| formula | system | functional | result |
|---|---|---|---|
| reactant complex of the gas-phase reaction HfCpCl3 + Si(NH2)(OSiH3)3 → Hf(NH2)CpCl2 + SiCl(OSiH3)3 | singlet; second reactant: a molecular model of an amino group on oxide; surface modeled: silicon oxynitride | ωB97X-D3(BJ) | entropy with respect to the infinitely separated reactants (298 K, 1 bar) -268.9 J/(mol K); Hf···O separation in the additional bonding contact between the reactants 2.37 Å; Hf–O Mayer BO (additional inter-reactant bond) 0.24; Hirshfeld charge of the first reactant fragment -0.16 e |
| reactant complex of the gas-phase protolysis Cu(iPr-amd) + HCl → CuCl + HiPr-amd | singlet; HiPr-amd: N,N'-diisopropylacetamidine, iPr-amd: N,N'-diisopropylacetamidinate | ωB97X-D3(BJ) | entropy with respect to the infinitely separated reactants (298 K, 1 bar) -125.9 J/(mol K); Hirshfeld charge of the first reactant fragment -0.15 e |
| the reactant complex of the gas-phase silylation GaF3 + SiH2Cl2 → Ga(SiHCl2)F2 + HF | singlet | ωB97X-D3(BJ) | entropy with respect to the infinitely separated reactants (298 K, 1 bar) -145.8 J/(mol K); Ga···Cl separation in the additional bonding contact between the reactants 2.42 Å; Ga–Cl Mayer BO (additional inter-reactant bond) 0.41; Hirshfeld charge of the first reactant fragment -0.23 e |
| reactant complex of the gas-phase reaction HfCpCl3 + SiCl(OSiH3)3 → HfCl4 + Si(OSiH3)3(cyclo[CHCHCHCHCH]) | singlet; second reactant: a molecular model of a chloride; surface modeled: silica | ωB97X-D3(BJ) | entropy with respect to the infinitely separated reactants (298 K, 1 bar) -214.8 J/(mol K); Hirshfeld charge of the first reactant fragment 0.05 e |